At the r2SCAN + T-matrix and Boltzmann transport level, As on C's site in 3C-SiC [F-43m] (charge +1, no free-carrier scattering, 1e20 defects/cm³) (remark: this method missed its lab check on dopants that give free carriers) shows a ⟨τph-def⁻¹⟩ at 2 THz (mass difference only) of 0.38 ns⁻¹, a ⟨τph-def⁻¹⟩ at 3 THz (mass difference only) of 2.5 ns⁻¹, a ⟨τph-def⁻¹⟩ at 4 THz (mass difference only) of 12 ns⁻¹, a ⟨τph-def⁻¹⟩ at 6 THz (mass difference only) of 210 ns⁻¹, a ⟨τph-def⁻¹⟩ at 8 THz (mass difference only) of 120 ns⁻¹ and a ⟨τph-def⁻¹⟩ at 12 THz (mass difference only) of 60 ns⁻¹.